Computed values

Crystal; Symmetry; Method; Result; measured
NaPdF4; P21/c, No. 14; HSE; largest sphere-integrated Pd moment magnitude 0.60 μB; -
Ca2Ge2Bi; Cmmm; r²SCAN+rVV10; "volume-normalized absorption cross section of a small nanosphere in water (400–700 nm) 11 μm²/μm³; volume-normalized absorption cross section of a small nanosphere in water (700–1350 nm) 13 μm²/μm³"; -
La3Rh8Pt; R-3m, No. 166; r²SCAN; "average Bader volume of La 19.7 Å^3; average Bader volume of Rh 17.3 Å^3; average Bader volume of Pt 20.9 Å^3"; -
C7H7IN2O; C2/c, No. 15; r²SCAN+rVV10; mean atomic volume 11 A^3/atom; -
3R-AgCoO2; -; r²SCAN+U shifted to the HSE06 gap; "RI at 589 nm (polarization ⊥ c) 2.91; c-axis refractive index at 589 nm 2.76"; -
Sc4Rh2PdAu; R-3m; r²SCAN; formation energy from the elements -0.9 eV per atom; -
FeCo; Cm, No. 8; r²SCAN; "saturation magnetization 2.40 T; DOS spin polarization at E_F -48 %"; FeCo (phase not stated): saturation magnetisation = 2.45 T (nominal 50% Co binary alloy)
Ca3Ni6SiB2; R-3m, No. 166; r²SCAN; DOS(E_F) 0.39 per eV per atom; -
CsPu(AsO4)2; P-3, No. 147; r²SCAN+U; "Cs 5p orbital occupancy per atom 6.0; occupied Cs 5p band center relative to the valence band maximum -5.40 eV; Pu 6d orbital occupancy per atom 1.5; occupied Pu 6d band center relative to the valence band maximum -3.55 eV; Pu 5f orbital occupancy per atom 4.6; occupied Pu 5f band center relative to the valence band maximum -1.88 eV"; -
KPb2ScCl8; P2/m, No. 10; r²SCAN+rVV10; mean atomic volume 30 A^3/atom; -
Sc12Co5Sb; Immm, No. 71; r²SCAN; "Sb 5p orbital occupancy per atom 4.1; centroid of the occupied Sb 5p PDOS (E_F = 0) -3.41 eV"; -
Zr2Nb4Ga3C3; C2/c, No. 15; r²SCAN; "average Bader volume of Zr 14.0 Å^3; average Bader volume of Nb 13.9 Å^3; average Bader volume of Ga 20.6 Å^3; average Bader volume of C 12.0 Å^3"; -